Relaxed structures from a DFT study of an Al vacancy near the interface of Al2O3 on Al0.25Ga0.75N(0001)

They can include metastable forms and reference structures, such as a clean host or a free molecule. Learned potentials proposed many of the starting structures, and made any amorphous part.

A periodic cell (Al70Ga56H4N75O79, charge +1, net moment 2 μB), relaxed in r2SCAN:
284
Lattice="11.4785 0 0 -0.4415 11.47 0 -0.3357 -0.4538 23.5157" pbc="T T T"
N 3.488 0.884 0.002
N 5.57 3.178 0.028
N 8.71 2.401 0.136
N 2.526 4.005 0.105
N 10.939 4.803 0.094
N 7.835 5.498 0.063
N 0.796 10.092 0.063
N 0.348 1.684 0.188
N 4.707 6.293 0.194
N 6.915 8.593 0.185
N 6.526 0.161 0.301
N 1.731 7.085 0.267
N 10.035 7.846 0.322
N 3.945 9.328 0.25
N 9.108 10.921 0.331
Al 5.168 1.46 0.706
Ga 2.186 2.184 0.684
Ga 10.461 3.017 0.71
Ga 7.335 3.723 0.665
Ga 4.318 4.467 0.746
Ga 2.565 10.623 0.737
Al 8.267 0.722 0.85
Ga 1.213 5.257 0.774
Ga 9.561 6.002 0.79
Ga 6.53 6.763 0.77
Al 3.483 7.573 0.832
Ga 0.349 8.348 0.834
Al 5.659 9.835 0.849
Ga 10.951 11.339 0.786
Ga 8.658 9.086 0.884
N 8.217 0.685 2.736
N 5.162 1.395 2.653
N 2.161 2.177 2.661
N 10.496 2.983 2.675
N 7.38 3.732 2.671
N 4.312 4.495 2.707
N 1.228 5.309 2.734
N 6.514 6.8 2.732
N 3.389 7.558 2.726
N 5.651 9.89 2.741
N 2.547 10.665 2.708
N 9.598 6.021 2.753
N 0.384 8.304 2.79
N 8.714 9.088 2.812
N 10.939 11.377 2.76
Al 6.478 0.185 3.32
Al 3.439 0.933 3.313
Ga 0.38 1.74 3.261
Ga 8.709 2.481 3.306
Ga 5.622 3.194 3.304
Ga 2.547 3.986 3.312
Ga 10.942 4.762 3.34
Ga 7.819 5.502 3.342
Ga 4.744 6.281 3.341
Ga 3.862 9.358 3.335
Ga 0.819 10.102 3.345
Ga 9.123 10.892 3.324
Al 1.678 7.04 3.361
Ga 10.059 7.804 3.369
Ga 6.937 8.575 3.393
N 6.503 0.172 5.222
N 3.401 0.879 5.217
N 0.328 1.765 5.237
N 8.756 2.47 5.273
N 5.629 3.209 5.268
N 2.54 3.992 5.25
N 10.918 4.71 5.315
N 7.806 5.54 5.305
N 4.793 6.317 5.303
N 1.653 7.039 5.268
N 10.03 7.837 5.335
N 3.823 9.382 5.295
N 9.152 10.85 5.335
N 6.991 8.564 5.353
N 0.804 10.138 5.354
Ga 11.372 -0.024 5.59
Al 10.481 2.96 5.808
Ga 8.243 0.693 5.893
Ga 5.152 1.427 5.897
Ga 7.391 3.732 5.901
Ga 4.305 4.506 5.886
Ga 1.224 5.239 5.924
Ga 9.597 6.015 5.911
Al 6.527 6.803 5.899
Ga 3.426 7.571 5.908
Ga 0.338 8.316 5.923
Al 8.733 9.081 5.914
Ga 5.623 9.864 5.895
Al 2.551 10.642 5.911
Ga 2.132 2.206 5.962
N 5.162 1.424 7.844
N 2.228 2.268 7.822
N 10.409 2.793 7.76
N 4.283 4.522 7.826
N 6.556 6.804 7.791
N 8.787 9.113 7.818
N 5.594 9.854 7.849
N 2.573 10.587 7.823
N 8.213 0.695 7.859
N 7.421 3.691 7.859
N 1.246 5.19 7.903
N 9.633 5.97 7.86
N 3.429 7.609 7.868
N 0.347 8.291 7.883
N 10.983 1.626 8.066
Ga 5.594 3.224 8.434
Ga 4.774 6.289 8.421
Ga 6.954 8.593 8.447
Ga 6.433 0.175 8.516
Ga 3.348 0.96 8.516
Al 8.638 2.413 8.5
Al 2.584 3.921 8.472
Ga 10.945 4.701 8.539
Ga 7.841 5.503 8.476
Ga 1.703 6.975 8.517
Ga 10.061 7.76 8.531
Al 3.897 9.348 8.475
Ga 8.952 10.872 8.579
Ga 1.081 9.832 8.687
N 4.772 6.265 10.338
N 8.767 2.439 10.356
N 5.603 3.256 10.373
N 2.655 3.951 10.391
N 7.813 5.518 10.421
N 6.946 8.685 10.373
N 3.857 9.393 10.366
N 9.233 10.856 10.432
N 6.463 0.186 10.469
N 3.375 0.868 10.483
N 10.873 4.643 10.474
N 1.688 6.993 10.484
N 10.066 7.724 10.463
N 0.864 10.004 10.54
N 0.284 1.629 10.817
Ga 7.397 3.7 10.934
Ga 1.242 5.146 10.914
Ga 5.115 1.505 11.041
Al 4.375 4.54 10.994
Ga 6.502 6.844 10.976
Ga 3.495 7.572 10.989
Ga 8.758 9.072 11.018
Al 5.597 9.892 11.012
Ga 8.273 0.669 11.098
Ga 2.043 2.185 11.058
Al 10.468 2.867 11.099
Al 2.581 10.601 11.145
Ga -0.043 -0.157 11.242
Ga 9.538 5.966 11.199
Ga 0.333 8.205 11.198
H 8.347 0.569 12.621
O 1.126 4.964 12.738
O 6.59 7.347 12.729
O 5.316 9.901 12.742
O 7.35 3.364 12.761
O 4.749 4.754 12.751
O 3.859 7.46 12.789
O 9.061 8.947 12.827
O 4.775 2.005 12.863
O 10.37 3.029 12.923
O 2.588 10.763 12.922
O 1.936 2.438 13.034
O 8.996 6.102 13.018
O -0.236 10.644 13.006
O 0.235 7.843 13.065
Al 5.71 3.385 13.641
Al 8.144 7.642 13.576
Al 0.543 3.486 13.662
Al 5.306 8.287 13.714
Al 8.758 2.882 13.803
Al 3.991 6.012 13.818
Al 0.84 6.345 13.808
Al 4.157 10.743 13.868
Al 3.362 2.148 14.006
Al 10.568 9.166 13.981
Al 1.139 11.127 14.196
O 8.698 1.279 14.615
O -0.374 5.415 14.656
O 2.409 6.142 14.674
O 5.573 0.392 14.834
Al 9.335 5.717 14.819
O 6.956 8.564 14.764
O 4.183 3.532 14.854
O 5.103 6.769 14.922
O 4.232 9.298 14.881
O 3.138 0.651 14.996
O 9.58 7.619 14.997
O 0.448 0.798 15.051
O 6.726 2.916 15.092
O 9.045 3.968 15.111
O 0.751 9.63 15.142
O 9.471 10.193 15.124
Al 10.172 0.445 15.259
O 0.832 3.358 15.411
Al 7.065 1.088 15.452
O 7.524 5.859 15.527
Al 7.998 9.549 15.854
Al 6.505 7.235 16.023
Al 7.509 4.148 16.21
Al -0.129 4.743 16.346
Al 4.532 0.747 16.371
Al 2.349 6.333 16.446
O 7.279 11.021 16.428
Al 0.55 1.932 16.558
Al 4.363 3.86 16.599
Al 4.022 9.022 16.572
O 10.311 1.283 16.782
O 2.512 8.085 16.752
Al 0.991 9.104 16.792
O 9.733 5.711 16.856
O 0.747 6.112 16.945
Al 9.632 7.486 16.932
O 7.975 8.179 16.998
O 6.159 1.353 17.052
O 3.816 2.262 17.127
O 5.939 4.429 17.238
O 5.305 7.94 17.231
O 3.28 5.107 17.306
O 10.805 8.776 17.312
O 3.961 10.656 17.31
O -0.217 3.411 17.567
O 8.487 3.705 17.698
Al 7.165 0.301 17.95
O 1.515 1.326 17.993
Al 9.614 2.387 17.962
O 1.577 9.807 18.369
Al 9.074 5.254 18.578
O 8.49 1.114 18.667
Al 3.254 2.231 18.803
O 9.723 7.138 18.898
Al 5.068 7.58 18.953
Al 10.272 9.202 18.989
Al 1.519 -0.085 19.099
Al 5.887 4.549 19.059
O 5.902 10.712 19.1
O 2.1 3.589 19.222
Al 2.924 5.22 19.246
O 8.681 10.024 19.224
Al 4.088 10.572 19.22
O -0.632 10.919 19.182
Al 0.275 3.361 19.342
O 4.647 5.92 19.323
O 3.748 8.733 19.278
O 1.694 6.567 19.38
O 3.397 0.527 19.475
O 10.562 2.056 19.493
O 4.78 3.192 19.522
O 10.635 4.844 19.526
Al 1.952 8.368 19.533
Al 9.85 0.388 19.568
O 7.519 5.139 19.582
Al -0.172 6.58 19.696
Al 7.105 9.604 19.724
O 6.499 8.008 19.809
O 0.127 8.438 19.963
O 1.577 -0.343 21.021
O 6.697 1.979 21.209
O 0.536 3.517 21.223
O 3.035 5.039 21.174
O 3.988 10.534 21.195
O 9.29 0.526 21.297
O 3.398 2.202 21.427
Al 5.213 2.846 21.398
O 5.786 4.669 21.419
O 2.048 8.591 21.356
Al 3.18 0.377 21.532
O 8.917 3.765 21.465
Al 7.579 5.047 21.506
O 10.827 6.298 21.465
O 7.224 9.675 21.5
O 8.015 6.841 21.611
O 4.822 7.558 21.599
O 10.015 9.198 21.622
Al 0.47 9.517 21.617
Al 8.319 2.035 21.747
Al 2.231 3.554 21.735
Al 10.58 4.471 21.678
Al 6.62 7.989 21.748
Al 4.463 5.811 21.835
Al 3.673 8.923 21.896
Al 9.626 7.46 22.004
Al 8.738 10.392 22.019
H 0.003 1.199 22.681
H 6.211 -0.317 22.79
H 1.362 6.66 22.761

A periodic cell (Al70Ga56H4N75O79, charge -3), relaxed in r2SCAN:
284
Lattice="11.4785 0 0 -0.4415 11.47 0 -0.3357 -0.4538 23.5157" pbc="T T T"
N 3.494 0.888 0.021
N 5.584 3.177 0.005
N 7.848 5.496 0.037
N 8.737 2.399 0.143
N 2.533 3.987 0.123
N 10.954 4.785 0.115
N 0.801 10.095 0.063
N 0.361 1.682 0.21
N 4.718 6.288 0.188
N 6.928 8.592 0.171
N 3.96 9.326 0.247
N 6.543 0.162 0.291
N 1.745 7.081 0.253
N 10.049 7.843 0.3
N 9.13 10.92 0.321
Al 5.187 1.459 0.727
Ga 7.359 3.721 0.694
Ga 2.172 2.174 0.774
Ga 10.486 2.998 0.806
Ga 4.33 4.46 0.768
Ga 1.225 5.253 0.812
Ga 9.575 5.999 0.814
Ga 6.548 6.76 0.785
Al 3.492 7.568 0.845
Ga 2.572 10.618 0.764
Al 8.292 0.719 0.878
Ga 0.358 8.343 0.851
Ga 8.679 9.086 0.899
Al 5.677 9.838 0.863
Ga 10.964 11.354 0.852
N 8.242 0.666 2.727
N 5.189 1.394 2.652
N 2.144 2.158 2.738
N 10.522 2.961 2.738
N 7.395 3.735 2.654
N 4.329 4.488 2.708
N 1.251 5.302 2.729
N 9.598 6.014 2.735
N 6.523 6.797 2.726
N 3.401 7.554 2.721
N 5.666 9.888 2.738
N 2.563 10.657 2.706
N 0.394 8.288 2.777
N 8.727 9.078 2.8
N 10.955 11.383 2.788
Al 3.466 0.922 3.327
Ga 5.657 3.197 3.341
Ga 2.551 3.986 3.333
Al 6.522 0.182 3.352
Ga 8.73 2.473 3.413
Ga 10.944 4.747 3.443
Ga 7.838 5.493 3.371
Ga 4.757 6.279 3.359
Al 1.684 7.027 3.387
Ga 10.066 7.787 3.406
Ga 6.958 8.574 3.413
Ga 3.879 9.354 3.355
Ga 0.817 10.095 3.387
Ga 9.149 10.887 3.388
Ga 0.332 1.724 3.54
N 6.529 0.135 5.239
N 3.498 0.851 5.218
N 8.598 2.422 5.254
N 5.62 3.231 5.284
N 2.565 3.998 5.264
N 10.976 4.91 5.283
N 7.805 5.549 5.312
N 4.806 6.319 5.309
N 1.712 7.034 5.272
N 10.021 7.873 5.339
N 3.856 9.372 5.296
N 0.875 10.041 5.311
N 9.153 10.819 5.319
N 6.987 8.551 5.357
N 0.463 1.58 5.481
Ga 2.238 2.187 5.849
Ga 8.312 0.719 5.922
Ga 5.236 1.425 5.894
Ga 7.457 3.712 5.924
Ga 4.319 4.514 5.895
Ga 1.192 5.233 5.941
Ga 9.626 6 5.922
Al 6.539 6.796 5.918
Ga 3.436 7.578 5.921
Ga 0.356 8.271 5.932
Al 8.726 9.091 5.94
Ga 5.637 9.862 5.918
Al 2.568 10.617 5.91
Ga -0.521 11.254 5.875
Al 0.25 1.799 7.594
N -0.075 -0.069 7.827
N 2.1 2.254 7.819
N 4.258 4.506 7.841
N 6.523 6.814 7.809
N 8.741 9.118 7.837
N 2.56 10.612 7.813
N 8.277 0.709 7.891
N 5.16 1.449 7.851
N 7.423 3.71 7.892
N 1.252 5.238 7.929
N 9.602 6.036 7.873
N 3.428 7.63 7.879
N 0.344 8.324 7.889
N 5.573 9.874 7.869
N 10.476 2.927 8.162
Ga 5.624 3.244 8.435
Ga 4.748 6.301 8.418
Ga 6.958 8.627 8.442
Ga 6.506 0.198 8.494
Ga 3.368 0.941 8.479
Al 8.762 2.457 8.476
Al 2.544 3.966 8.465
Ga 10.891 4.703 8.474
Ga 7.842 5.521 8.467
Ga 1.664 7.048 8.504
Ga 10.047 7.803 8.497
Al 3.843 9.385 8.469
Ga 0.782 10.135 8.518
Ga 9.209 10.93 8.496
N 4.744 6.279 10.346
N 8.707 2.447 10.396
N 5.581 3.279 10.389
N 2.626 3.97 10.389
N 7.794 5.545 10.432
N 6.917 8.699 10.385
N 3.835 9.412 10.372
N 9.206 10.891 10.447
N 6.44 0.195 10.46
N 3.371 0.891 10.459
N 10.85 4.736 10.501
N 1.674 7.022 10.496
N 10.042 7.774 10.458
N 0.833 10.05 10.494
N 0.297 1.645 10.793
Al 10.462 2.905 10.926
Ga 7.389 3.719 10.924
Ga 1.197 5.184 10.893
Ga 6.484 6.866 10.949
Ga 5.117 1.513 11.006
Ga 2.041 2.195 11.027
Al 4.347 4.556 10.982
Ga 3.467 7.597 10.968
Ga 8.737 9.125 10.977
Al 5.573 9.911 10.988
Ga 8.262 0.674 11.08
Ga 0.324 8.27 11.124
Al 2.53 10.612 11.088
Ga -0.065 -0.145 11.198
Ga 9.534 6.013 11.168
H 8.219 0.582 12.617
O 6.542 7.344 12.73
O 5.298 9.905 12.736
O 7.342 3.423 12.786
O 4.707 4.758 12.759
O 1.132 4.96 12.751
O 3.823 7.474 12.79
O 9.018 8.976 12.819
O 4.794 2.003 12.868
O 10.387 3.03 12.869
O 2.573 10.797 12.898
O 1.958 2.415 13.027
O 8.964 6.142 13.023
O 0.209 7.875 13.049
O -0.257 10.665 13.015
Al 8.101 7.667 13.534
Al 0.554 3.436 13.583
Al 5.708 3.403 13.626
Al 8.8 2.909 13.736
Al 5.269 8.296 13.688
Al 3.955 6.027 13.807
Al 0.818 6.367 13.771
Al 4.143 10.757 13.842
Al 10.533 9.181 13.916
Al 3.384 2.144 13.988
Al 1.132 11.133 14.16
O 8.706 1.328 14.617
O -0.399 5.535 14.693
O 2.377 6.165 14.68
O 5.582 0.38 14.832
Al 9.306 5.758 14.79
O 6.926 8.573 14.761
O 4.167 3.534 14.86
O 5.068 6.776 14.926
O 4.2 9.31 14.871
O 3.154 0.662 14.999
O 0.457 0.822 15.027
O 9.522 7.661 15.01
O 6.684 2.927 15.116
O 9.036 3.997 15.074
O 9.478 10.212 15.11
Al 10.179 0.463 15.218
O 0.789 9.668 15.157
Al 7.066 1.108 15.43
O 0.767 3.379 15.357
O 7.497 5.865 15.549
Al 8.007 9.544 15.822
Al 6.478 7.247 16.006
Al 7.509 4.15 16.195
Al -0.158 4.752 16.316
Al 4.535 0.743 16.359
Al 2.325 6.319 16.45
O 7.29 11.021 16.401
Al 0.545 1.942 16.526
Al 4.379 3.858 16.595
Al 4 9.017 16.557
O 10.317 1.268 16.763
O 2.492 8.074 16.767
Al 0.99 9.127 16.792
O 9.711 5.73 16.866
Al 9.607 7.505 16.925
O 6.164 1.337 17.05
O 0.753 6.049 17.018
O 7.953 8.204 17.006
O 3.831 2.262 17.137
O 5.287 7.945 17.227
O 5.946 4.421 17.26
O 3.296 5.11 17.297
O 10.809 8.775 17.311
O 3.961 10.65 17.304
O -0.22 3.401 17.538
O 8.498 3.695 17.676
Al 7.182 0.283 17.926
Al 9.627 2.378 17.939
O 1.504 1.315 17.962
O 1.582 9.814 18.373
O 8.501 1.106 18.647
Al 9.077 5.248 18.566
Al 3.285 2.24 18.818
O 9.721 7.164 18.905
Al 5.065 7.583 18.95
Al 10.274 9.185 19.002
Al 1.524 -0.075 19.092
Al 5.895 4.547 19.082
O 5.91 10.708 19.088
O 2.105 3.587 19.188
Al 2.932 5.213 19.244
O 8.683 10.027 19.197
Al 4.089 10.576 19.215
O -0.626 10.91 19.189
Al 0.278 3.374 19.32
O 4.651 5.921 19.315
O 3.75 8.738 19.273
O 1.719 6.567 19.399
O 3.398 0.528 19.455
O 10.574 2.055 19.474
O 4.789 3.188 19.534
O 10.65 4.854 19.47
Al 1.958 8.371 19.537
Al 9.856 0.386 19.56
O 7.537 5.13 19.578
Al -0.163 6.571 19.677
Al 7.115 9.599 19.714
O 6.501 8.008 19.796
O 0.145 8.425 19.954
O 1.584 -0.335 21.019
O 6.729 2.001 21.199
O 0.552 3.534 21.204
O 3.053 5.015 21.172
O 3.987 10.541 21.188
O 9.297 0.523 21.283
O 3.398 2.195 21.415
Al 5.234 2.844 21.44
O 5.799 4.677 21.394
O 10.827 6.277 21.445
O 2.059 8.607 21.353
O 8.945 3.766 21.456
Al 7.599 5.046 21.525
O 7.244 9.673 21.484
Al 3.176 0.378 21.572
O 8.024 6.846 21.587
O 4.825 7.558 21.582
O 10.024 9.196 21.588
Al 0.479 9.527 21.64
Al 10.6 4.458 21.737
Al 8.343 2.039 21.776
Al 2.237 3.543 21.771
Al 4.471 5.808 21.845
Al 6.631 7.991 21.758
Al 3.682 8.928 21.909
Al 9.638 7.453 21.997
Al 8.756 10.394 22.028
H 0.02 1.206 22.705
H 1.373 6.65 22.749
H 6.231 -0.312 22.782

A periodic cell (Al70Ga56H4N75O79, charge +2, net moment 1 μB), relaxed in r2SCAN:
284
Lattice="11.4785 0 0 -0.4415 11.47 0 -0.3357 -0.4538 23.5157" pbc="T T T"
N 3.49 0.889 0.014
N 5.574 3.181 0.039
N 8.711 2.405 0.135
N 2.528 4.005 0.114
N 10.94 4.807 0.092
N 7.835 5.501 0.063
N 0.798 10.094 0.068
N 0.351 1.685 0.197
N 4.709 6.293 0.198
N 6.916 8.594 0.188
N 6.528 0.164 0.305
N 1.734 7.086 0.267
N 10.036 7.849 0.323
N 3.947 9.329 0.251
N 9.11 10.924 0.336
Al 5.174 1.464 0.705
Ga 2.186 2.186 0.685
Ga 10.459 3.024 0.701
Ga 7.34 3.727 0.663
Ga 4.322 4.469 0.744
Ga 2.569 10.622 0.729
Al 8.27 0.729 0.849
Ga 1.212 5.259 0.769
Ga 9.561 6.005 0.785
Ga 6.532 6.764 0.768
Al 3.485 7.574 0.829
Ga 0.35 8.346 0.826
Al 5.662 9.838 0.847
Ga 10.951 11.338 0.783
Ga 8.658 9.087 0.88
N 8.22 0.691 2.739
N 5.168 1.397 2.662
N 2.155 2.177 2.686
N 10.492 2.991 2.666
N 7.385 3.734 2.674
N 4.312 4.495 2.718
N 1.231 5.311 2.736
N 9.597 6.023 2.748
N 6.513 6.798 2.735
N 3.391 7.56 2.728
N 5.654 9.894 2.744
N 2.553 10.664 2.709
N 0.385 8.301 2.785
N 8.711 9.085 2.81
N 10.938 11.374 2.77
Ga 0.35 1.745 3.242
Al 6.488 0.186 3.319
Al 3.448 0.927 3.284
Ga 8.716 2.488 3.316
Ga 5.633 3.2 3.299
Ga 2.546 4 3.293
Ga 10.938 4.766 3.342
Ga 7.824 5.503 3.343
Ga 4.747 6.284 3.336
Ga 3.87 9.356 3.328
Ga 0.825 10.093 3.326
Ga 9.114 10.888 3.312
Al 1.678 7.043 3.356
Ga 10.057 7.802 3.362
Ga 6.937 8.572 3.388
N 6.511 0.179 5.232
N 3.406 0.88 5.227
N 0.301 1.757 5.249
N 8.768 2.474 5.273
N 5.636 3.215 5.272
N 2.536 3.987 5.28
N 10.922 4.724 5.296
N 7.807 5.541 5.307
N 4.786 6.311 5.306
N 1.656 7.042 5.267
N 10.028 7.844 5.327
N 3.83 9.385 5.297
N 0.818 10.13 5.339
N 9.148 10.844 5.332
N 6.983 8.561 5.352
Ga 11.37 -0.055 5.536
Ga 2.105 2.19 5.733
Ga 8.266 0.708 5.893
Ga 5.176 1.439 5.873
Al 10.473 2.991 5.922
Ga 7.414 3.733 5.914
Ga 4.319 4.507 5.878
Ga 1.197 5.258 5.928
Ga 9.599 6.02 5.916
Al 6.525 6.797 5.895
Ga 3.424 7.572 5.902
Ga 0.33 8.315 5.914
Al 8.726 9.074 5.907
Ga 5.63 9.865 5.894
Al 2.552 10.626 5.898
N 5.126 1.453 7.835
N 10.405 3.011 7.758
N 4.243 4.474 7.825
N 6.525 6.791 7.789
N 8.753 9.095 7.812
N 2.565 10.596 7.82
N 8.265 0.717 7.864
N 1.934 2.234 7.888
N 7.422 3.684 7.872
N 1.234 5.222 7.908
N 9.614 6.031 7.861
N 3.424 7.613 7.864
N 0.336 8.319 7.877
N 5.592 9.879 7.851
N 0.852 1.713 8.232
Ga 4.756 6.282 8.42
Ga 6.93 8.575 8.447
Ga 6.466 0.201 8.514
Al 8.789 2.459 8.477
Ga 5.625 3.245 8.456
Al 2.562 4.055 8.529
Ga 10.884 4.685 8.514
Ga 7.846 5.506 8.472
Ga 1.684 7.009 8.519
Ga 10.048 7.775 8.538
Al 3.904 9.335 8.476
Ga 3.485 0.823 8.589
Ga 8.879 10.807 8.605
Ga 1.041 9.862 8.687
N 4.761 6.266 10.334
N 8.78 2.446 10.361
N 5.602 3.266 10.382
N 2.642 3.956 10.398
N 7.81 5.528 10.419
N 6.94 8.694 10.371
N 3.854 9.407 10.362
N 9.232 10.861 10.436
N 6.459 0.204 10.462
N 3.371 0.888 10.493
N 10.869 4.676 10.481
N 1.687 7.015 10.48
N 10.063 7.743 10.469
N 0.864 10.018 10.543
N 0.305 1.634 10.808
Ga 7.414 3.705 10.931
Ga 1.212 5.18 10.919
Al 4.379 4.55 11.011
Ga 6.5 6.846 10.98
Ga 3.492 7.581 10.994
Ga 8.751 9.073 11.039
Al 5.599 9.904 11.015
Ga 8.281 0.696 11.099
Ga 5.136 1.525 11.073
Ga 2.047 2.21 11.138
Al 10.477 2.894 11.083
Ga 9.539 5.978 11.203
Ga 0.326 8.215 11.207
Al 2.575 10.593 11.161
Ga -0.044 -0.158 11.254
H 8.332 0.548 12.62
O 1.172 4.995 12.737
O 6.594 7.361 12.727
O 5.312 9.92 12.741
O 7.345 3.352 12.757
O 4.755 4.765 12.756
O 3.868 7.473 12.787
O 9.063 8.949 12.84
O 4.753 2.019 12.869
O 10.383 3.034 12.913
O 2.587 10.778 12.924
O 8.998 6.103 13.021
O -0.235 10.653 13.011
O 1.924 2.47 13.054
O 0.241 7.851 13.069
Al 8.148 7.638 13.586
Al 5.711 3.392 13.653
Al 0.517 3.563 13.696
Al 5.315 8.302 13.721
Al 8.765 2.879 13.793
Al 3.999 6.027 13.823
Al 0.856 6.363 13.821
Al 4.157 10.76 13.879
Al 3.347 2.169 14.037
Al 10.571 9.165 13.999
Al 1.138 11.132 14.212
O 8.703 1.279 14.61
O -0.354 5.355 14.618
O 2.423 6.16 14.679
O 5.577 0.409 14.837
Al 9.349 5.709 14.82
O 6.966 8.571 14.767
O 4.184 3.551 14.86
O 5.113 6.783 14.923
O 4.24 9.311 14.884
O 3.14 0.653 14.998
O 9.616 7.609 14.994
O 0.452 0.797 15.066
O 6.725 2.922 15.096
O 9.045 3.963 15.102
O 0.755 9.626 15.142
O 9.476 10.195 15.134
Al 10.174 0.449 15.269
O 0.864 3.358 15.429
Al 7.072 1.096 15.458
O 7.534 5.866 15.52
Al 8.001 9.557 15.865
Al 6.516 7.24 16.029
Al 7.513 4.154 16.208
Al 4.543 0.756 16.381
Al -0.112 4.746 16.354
Al 2.364 6.352 16.45
O 7.283 11.03 16.435
Al 0.556 1.936 16.568
Al 4.365 3.872 16.607
Al 4.035 9.034 16.577
O 10.313 1.297 16.785
O 9.75 5.704 16.837
O 2.526 8.1 16.758
Al 0.998 9.105 16.796
O 0.742 6.153 16.893
Al 9.651 7.483 16.93
O 7.99 8.175 16.992
O 6.165 1.363 17.058
O 3.818 2.27 17.125
O 5.941 4.444 17.236
O 5.316 7.949 17.235
O 3.275 5.114 17.313
O 10.81 8.785 17.314
O 3.969 10.666 17.316
O -0.207 3.421 17.575
O 8.491 3.715 17.695
Al 7.168 0.31 17.959
O 1.524 1.334 18.003
Al 9.615 2.396 17.969
O 1.579 9.812 18.374
Al 9.079 5.259 18.577
O 8.493 1.123 18.675
Al 3.249 2.233 18.799
O 9.728 7.124 18.884
Al 5.072 7.586 18.956
Al 10.279 9.219 18.985
Al 1.525 -0.08 19.106
Al 5.89 4.556 19.059
O 5.906 10.719 19.107
O 2.104 3.594 19.23
O 8.686 10.029 19.227
Al 4.093 10.578 19.228
O -0.627 10.93 19.184
Al 2.926 5.224 19.253
O 4.648 5.926 19.327
O 3.751 8.738 19.286
Al 0.28 3.363 19.35
O 1.689 6.569 19.367
O 3.4 0.532 19.483
O 10.565 2.062 19.497
O 4.78 3.198 19.52
O 10.638 4.844 19.534
Al 1.953 8.371 19.532
Al 9.854 0.396 19.573
O 7.522 5.143 19.582
Al -0.173 6.585 19.701
Al 7.109 9.61 19.729
O 6.503 8.015 19.813
O 0.123 8.442 19.963
O 1.58 -0.339 21.028
O 6.695 1.977 21.213
O 0.539 3.518 21.231
O 3.033 5.047 21.181
O 3.99 10.538 21.203
O 9.295 0.531 21.302
O 3.404 2.207 21.436
Al 5.214 2.85 21.388
O 5.787 4.67 21.421
O 2.047 8.59 21.357
Al 3.184 0.382 21.533
O 8.916 3.768 21.467
Al 7.58 5.05 21.502
O 10.829 6.304 21.469
O 7.227 9.679 21.506
O 8.016 6.844 21.612
O 4.825 7.56 21.604
O 10.02 9.204 21.63
Al 0.47 9.519 21.616
Al 8.318 2.038 21.744
Al 2.234 3.557 21.737
Al 10.58 4.475 21.672
Al 6.622 7.992 21.748
Al 4.466 5.814 21.835
Al 3.674 8.923 21.892
Al 9.626 7.465 22.004
Al 8.741 10.397 22.022
H 0.011 1.198 22.69
H 6.213 -0.313 22.794
H 1.367 6.66 22.761
